Simulation summary

r²SCAN-D4//ωB97X-D3(BJ) run on electron ionization of gaseous PCl2(NCO) with neutral loss of PCl2 to leave NCO⁺ and 2 free electrons (remark: not checked against measurements) finished: thermochemical onset at 0 K = 15.15 eV
scalar-relativistic LDA run on single gas-phase pair of neutral Y and Rh atoms, lowest electronic state found, unrestricted calculation (remark: unlike r2SCAN's) finished: twice the total spin projection (2S_z) at 0.5 Å = 0.00
rev-vdW-DF2//r²SCAN+rVV10 run on clean Mo(110), inhibitor layer of octylphosphonic acid (bound by OctPO3H2 → PC8H18O3* + ½ H2), cell footprint 1.54 nm² (remark: r2SCAN+rVV10 missed its lab check on layers' densities and losses) finished: number of molecules per unit area at saturation (until sites run out or further molecules gain over 2.0 eV less than the first) = 5.9 molecules per nm²
CCSD(T)//PBE0-D3(BJ) run on gas-phase reaction Ti(iPr)(NMe2)3 → Ti(NMe2)3 + iPr finished: DH_298 (bond dissociation enthalpy) = 252.8 kJ/mol